DFT results

| Compound | Method | Energy from the start [eV] |
|---|---|---|
| Si: the Si(001) surface with 1 C, 1 Ge and 1 H added, structure 8a86c4 | PBEsol | -4.38 |